DFT results

rev-vdW-DF2 predicts that the reaction Sc(Me-amd)Cp2* → Sc(CH3NC(CH3)NCH2)Cp2* + H* on Al/Sc-terminated Al3Sc(111) precovered with 6.9 H per nm² (2.03 nm² cell, Me-amd: N,N'-dimethylacetamidinate) (remark: this method missed its lab check on clean surfaces' barriers; the search may have missed a lower arrangement of the layer) has an activation energy from the adsorbed reactant of 1.34 eV, an apparent activation barrier, referenced to the gas-phase reactant of 0.42 eV and a change in transition-state energy from the clean surface, with both energies relative to the gas of 0.41 eV.
optB88-vdW//rev-vdW-DF2 gives CH3CH2OH* → CH3CHOH* + H* over Mo(110) carrying 1.1 PhMe/nm² (simulation cell of 1.75 nm² in the surface plane) (remark: not checked against measurements) a reaction energy for separately adsorbed reactants and products of -0.41 eV.
rev-vdW-DF2 predicts that the reaction Al(CH3)2Cl* → Al(CH3)Cl* + CH3* on Al-terminated RuAl(100) precovered with 3.1 (Cp) per nm² (1.61 nm² cell) (remark: the saddle has no imaginary mode on a rigid slab) has a TS Al···C distance (bond cleavage) of 2.83 Å, a transition-state net Bader charge of the adsorbate of -1.30 e and a zero-point vibrational energy correction to the forward reaction barrier of -0.01 eV.
rev-vdW-DF2 gives CH3O adsorbed on Ru(0001) already carrying 11.8 F adatoms per square nanometre (simulation cell of 1.02 nm² in the surface plane) a closest O(ads)–Ru(surf) contact of 2.07 Å, an adsorbate C–H bond length of 1.10 Å and an adsorbate C–O bond length of 1.48 Å.